Computed values

According to r2SCAN meta-GGA, Co1 Pt1 Y2 (No. 123) has a density of 8.796 g/cm³, a mean distance to the nearest neighbour of 2.974 Å, a lattice constant a of 3.463 Å, a lattice constant c of 6.799 Å and a mean distance from the Pt site to its 8 nearest neighbours of 2.995 Å.
At the DFT (PBEsol) level, Al5 Ni6 Si1 (No. 65) shows a density of 6.169 g/cm³, a mean distance to the nearest neighbour of 2.424 Å, a lattice constant a of 4.015 Å, a lattice constant b of 12.06 Å, a lattice constant c of 5.725 Å and a mean distance from the Ni site to its 14 nearest neighbours of 2.631 Å.
According to r²SCAN+D3(BJ), In5 S9 Sb1 (No. 157) has a density of 4.740 g/cm³, a mean distance to the nearest neighbour of 2.536 Å, a lattice constant a of 6.629 Å, a lattice constant c of 9.062 Å and a mean distance from the S site to its first shell of neighbours of 2.691 Å.
At the r2SCAN meta-GGA level, Ca2Zr2N5 (P4/mmm) shows a density of 3.985 g/cm³, a mean distance to the nearest neighbour of 2.224 Å, a lattice constant a of 4.006 Å, a lattice constant c of 8.639 Å and a mean distance from the Ca site to its first shell of neighbours of 3.103 Å.